DFT results

## MgNiFe4O8 (R3m), at 3 GPa
rigid-ion Morse (force field) results
volume: 10.0 Å³/atom

## Co2Ni3CuAl6 intermetallic (Cm, #8), -4.5% strain applied along the [001] axis
EAM (force field) results
volume: 13.3 Å³/atom